First-principles data

Crystal; Symmetry; Theory; Remark; Result
tetragonal Ba4Sm2Cu5NbO14; #127; DFT-r2SCAN; 4f levels left out; calculated Eg 0.00 eV
BiSbS3; Pnma; r2SCAN+rVV10; -; calculated lowest direct bandgap 1.44 eV